First-principles data

Formula; Symmetry; System; Functional; Remark; Result
Si; -; H(i)-Al(Si) complex, charge 0, atom: Al with 1 H at 1.70 Å and 4 Si at 2.38 to 3.07 Å, part of the defect; r2SCAN ΔSCF; "such values missed their lab check, which had only other elements; one k-point can split like atoms by about 0.3 eV"; "Al 2p core-level binding energy shift relative to substitutional Al on the Si site in charge state -1 1.13 eV; Al 2p initial-state CLS vs. Al_Si (q = -1) 1.02 eV; final-state component of the Al 2p CLS (vs. Al_Si with q = -1) 0.11 eV"
corundum (Al2O3); -; Ru(i) center, charge -2, atom: Al with 4 O at 1.78 to 2.32 Å and 1 Ru at 2.18 Å, 2.2 Å from the defect; HSE06 ΔSCF on r2SCAN geometries; such values missed their lab check, which had only other elements; ΔBE(Al 2p) vs. defect-free bulk -2.47 eV
Al2O3/Al0.25Ga0.75N(0001) interface; -; "Al atom (bonded to 4 O at 1.73 to 1.80 Å; 2.5 Å from the defect's centre; 4.2 Å into the amorphous Al2O3 from the interface at the N face (000-1) of Al0.25Ga0.75N) at an O vacancy (charge +2; 3.2 Å into the amorphous Al2O3 from the interface at the N face (000-1) of Al0.25Ga0.75N) in a stack"; HSE06 ΔSCF; "atoms' shifts narrowly missed their lab check; one small model of the interface; the glass has partly ordered; includes a wider rearrangement of the stack; atoms move off their sites; the frozen core made Al's shifts 12% off in test molecules"; change in the same atom's Al 2p binding energy on introducing the defect 0.53 eV
bilayer of a-Al2O3 on top of a-SiO2; -; "Al atom (bonded to 5 O at 1.70 to 2.14 Å; 0.1 Å into the amorphous Al2O3 from the interface) in a stack"; PBEsol ΔSCF on HSE06 geometries; "atoms' shifts narrowly missed their lab check; one small model of the interface; the frozen core made Al's shifts 12% off in test molecules"; "Al 2p core-level shift with respect to the mean binding energy in the a-Al2O3 interior 0.33 eV; initial-state component of the aluminum 2p chemical shift from the mean peak position inside the amorphous Al2O3 0.23 eV; core-hole screening contribution to the Al 2p shift with respect to the average line in the interior of the amorphous Al2O3 0.10 eV"
bilayer of a-Al2O3 on top of a-InGaZnO4; -; "Al atom (bonded to 5 O at 1.75 to 2.15 Å and 1 Cl at 2.26 Å; bonded to the added Cl; 2.9 Å into the amorphous Al2O3 from the interface) at an O vacancy with added Cl (charge +1; 5.2 Å into the amorphous Al2O3 from the interface) in a stack"; HSE06 ΔSCF; "atoms' shifts narrowly missed their lab check; one small model of the interface; the frozen core made Al's shifts 12% off in test molecules"; ΔE_B(Al 2p) referenced to the average line position inside the a-Al2O3 layer without the defect 0.80 eV
Al2O3 on In-terminated InP(001); -; "Al atom (bonded to 6 O at 1.84 to 2.00 Å; 2.1 Å into the amorphous Al2O3 from the interface) in a stack"; PBEsol ΔSCF on HSE06 geometries; "atoms' shifts narrowly missed their lab check; one small model of the interface; the frozen core made Al's shifts 12% off in test molecules"; "Al 2p core-level shift with respect to the mean binding energy in the a-Al2O3 interior -0.06 eV; initial-state component of the aluminum 2p chemical shift from the mean peak position inside the amorphous Al2O3 0.14 eV; core-hole screening contribution to the Al 2p shift with respect to the average line in the interior of the amorphous Al2O3 -0.20 eV"
Al2O3/cation-terminated In0.5Ga0.5As(001); -; "Al atom (bonded to 3 O at 1.79 to 1.86 Å and 1 Al at 2.69 Å; 1.6 Å from the defect's centre; 5.4 Å into the amorphous Al2O3 from the interface) at an O vacancy (charge 0; 5.8 Å into the amorphous Al2O3 from the interface) in a stack"; PBEsol ΔSCF on HSE06 geometries; "atoms' shifts narrowly missed their lab check; one small model of the interface; the alloy is an ordered stand-in; the frozen core made Al's shifts 12% off in test molecules"; "change in the same atom's Al 2p binding energy on introducing the defect -0.77 eV; initial-state component of the Al 2p CLS vs. the same atom in the defect-free cell -0.20 eV; final-state term of ΔE_B(Al 2p) relative to the same atom in the defect-free model -0.57 eV"
amorphous Al2O3 between TiN(001) electrodes; -; "Al atom (bonded to 4 O at 1.86 to 1.99 Å and 1 N at 1.92 Å; 2.1 Å into the amorphous Al2O3 from the electrode's outer plane) in a stack"; LAK ΔSCF on r2SCAN geometries; "atoms' shifts narrowly missed their lab check; one small model of the interface; the stack has a lower, rebuilt form; the shift's zero is unsure by a few tenths of an eV; the frozen core made Al's shifts 12% off in test molecules"; Al 2p peak shift toward higher binding energy from the average position in a-Al2O3 at 3 to 5.5 Å from the metal surface -0.21 eV
Ti3AlC(001)/m-HfO2(001)/Ti3AlC(001) stack; -; "Al atom (bonded to 1 O at 1.87 Å and 8 Ti at 2.76 to 3.04 Å; in the electrode's outer plane) in a stack"; r2SCAN ΔSCF; "atoms' shifts narrowly missed their lab check; one small model of the interface; the stack's own moments are left out; the frozen core made Al's shifts 12% off in test molecules"; ΔBE (Al 2p, vs. electrode-interior mean) 0.47 eV
amorphous ZrO2 on amorphous Al2O3; -; "Al atom (bonded to 3 O at 1.82 to 1.98 Å and 1 Al at 2.77 Å; 1.4 Å from the defect's centre; 2.9 Å into the amorphous Al2O3 from the interface) at an O vacancy (charge 0; 3.1 Å into the amorphous Al2O3 from the interface) in a stack"; HSE06 ΔSCF; "atoms' shifts narrowly missed their lab check; one small model of the interface; includes a wider rearrangement of the stack; the frozen core made Al's shifts 12% off in test molecules"; change in the same atom's Al 2p binding energy on introducing the defect -0.85 eV
AlN; -; V(N)-Mg(Al) complex, charge +2, atom: Al with 4 N at 1.83 to 2.20 Å and 1 Al at 2.63 Å, 2.6 Å from the defect; r2SCAN ΔSCF; such values missed their lab check, which had only other elements; "ΔBE(Al 2p) vs. defect-free bulk 1.39 eV; initial-state term of ΔE_B(Al 2p) (defective minus perfect crystal) 1.39 eV; core-hole screening component of the aluminum 2p XPS chemical shift vs. the defect-free crystal 0.00 eV"
ordered Hf0.5Zr0.5O2; Pc; Al(Zr)-Al(Zr) complex, polar orthorhombic phase, Hf and Zr in alternate (001) planes, charge -2, atom: Al with 6 O at 1.85 to 2.20 Å, part of the defect; r2SCAN ΔSCF; such values missed their lab check, which had only other elements; "Al 2p core-level binding energy shift relative to substitutional Al on the Hf site in charge state -1 -0.51 eV; Al 2p initial-state CLS vs. Al_Hf (q = -1) -0.55 eV; final-state component of the Al 2p CLS (vs. Al_Hf with q = -1) 0.04 eV"
bilayer of a-HfO2 on top of a-Al2O3; -; "Al atom (bonded to 4 O at 1.75 to 1.77 Å; 2.1 Å into the amorphous Al2O3 from the interface) in a stack"; HSE06 ΔSCF; "atoms' shifts narrowly missed their lab check; one small model of the interface; the frozen core made Al's shifts 12% off in test molecules"; Al 2p core-level shift with respect to the mean binding energy in the a-Al2O3 interior -0.30 eV
amorphous-Al2O3/ZnO(11-20) stack; -; "Al atom (bonded to 4 O at 1.77 to 1.81 Å; 5.6 Å into the amorphous Al2O3 from the interface) in a stack"; r2SCAN ΔSCF on HSE06 geometries; "atoms' shifts narrowly missed their lab check; one small model of the interface; the frozen core made Al's shifts 12% off in test molecules"; Al 2p core-level shift with respect to the mean binding energy in the a-Al2O3 interior 0.35 eV
non-crystalline Al2O3 on the (-201) plane of beta-phase Ga2O3; -; "Al atom (bonded to 4 O at 1.74 to 1.79 Å; 3.5 Å from the defect's centre; 3.7 Å into the amorphous Al2O3 from the interface) at an O vacancy (charge +2; 5.4 Å into the amorphous Al2O3 from the interface) in a stack"; r2SCAN ΔSCF on HSE06 geometries; "atoms' shifts narrowly missed their lab check; one small model of the interface; the glass has partly ordered; includes a wider rearrangement of the stack; atoms move off their sites; the frozen core made Al's shifts 12% off in test molecules"; change in the same atom's Al 2p binding energy on introducing the defect 0.40 eV
ZnO; -; N(O)-Al(Zn) complex, charge 0, atom: Al with 1 N at 1.81 Å and 3 O at 1.81 Å, part of the defect; r2SCAN ΔSCF; such values missed their lab check, which had only other elements; "Al 2p core-level binding energy shift relative to substitutional Al on the Zn site in charge state +1 -1.15 eV; Al 2p initial-state CLS vs. Al_Zn (q = +1) -1.00 eV; final-state component of the Al 2p CLS (vs. Al_Zn with q = +1) -0.15 eV"
amorphous Al2O3 on amorphous In3GaZn2O8; -; "Al atom (bonded to 5 O at 1.82 to 2.06 Å; 2.3 Å from the defect's centre; 5.5 Å into the amorphous Al2O3 from the interface) at an O vacancy (charge +2; 4.2 Å into the amorphous Al2O3 from the interface) in a stack"; HSE06 ΔSCF; "atoms' shifts narrowly missed their lab check; one small model of the interface; includes a wider rearrangement of the stack; the frozen core made Al's shifts 12% off in test molecules"; change in the same atom's Al 2p binding energy on introducing the defect 0.74 eV
amorphous Al2O3 between Pt(111) electrodes; -; "Al atom (bonded to 6 O at 1.79 to 2.27 Å; 3.9 Å into the amorphous Al2O3 from the electrode's outer plane) in a stack"; r2SCAN ΔSCF; "atoms' shifts narrowly missed their lab check; one small model of the interface; the shift's zero is unsure by a few tenths of an eV; the frozen core made Al's shifts 12% off in test molecules"; Al 2p peak shift toward higher binding energy from the average position in a-Al2O3 at 3 to 5.5 Å from the metal surface -0.01 eV
pseudomorphic In0.5Al0.5As layer on an In0.5Ga0.5As(001) substrate; -; "Al atom (bonded to 4 As at 2.48 Å; 0.7 Å into the In0.5Al0.5As from the interface) in a stack"; PBEsol ΔSCF on HSE06 geometries; "atoms' shifts narrowly missed their lab check; one small model of the interface; the alloy is an ordered stand-in; the frozen core made Al's shifts 12% off in test molecules"; "Al 2p core-level shift with respect to the mean binding energy in the In0.5Al0.5As interior -0.04 eV; Al 2p BE shift due to initial-state effects, relative to the average BE inside the In0.5Al0.5As -0.02 eV; total minus initial-state Al 2p core-level shift (both relative to the mean line inside the In0.5Al0.5As) -0.02 eV"
Al2O3 on the Ga-terminated GaSb(001) surface; -; "Al atom (bonded to 6 O at 1.89 to 2.09 Å; 2.3 Å into the amorphous Al2O3 from the interface) in a stack"; r2SCAN ΔSCF on HSE06 geometries; "atoms' shifts narrowly missed their lab check; one small model of the interface; the frozen core made Al's shifts 12% off in test molecules"; Al 2p core-level shift with respect to the mean binding energy in the a-Al2O3 interior -0.28 eV
C; Fd-3m; N(C)-Al(C) complex, charge 0, atom: Al with 1 N at 1.76 Å and 3 C at 1.76 Å, part of the defect; HSE06 ΔSCF on r2SCAN geometries; such values missed their lab check, which had only other elements; Al 2p core-level binding energy shift relative to substitutional Al on the C site in charge state -1 1.85 eV